DFT results

Q: What does DFT-r2SCAN give for iron(IV) fluoride (space group I4_1/amd)?
A: The net magnetic moment is 0.00 μB/atom.

Q: What does DFT-HSE06 give for Rb4KBaMg8Ga8(NO)F48·2H2O (space group P1)?
A: The calculated least direct gap is 3.03 eV and the calculated band gap with spin-orbit coupling is 3.03 eV.